HSE run on hexagonal La2O3 (P-3m1), F on O's site next to interstitial O (remark: the host may rearrange around F_O–O_i(-3); another spin is within 0.1 eV) finished: defect magnetic moment μ in the q = -3 state = 2 Bohr magnetons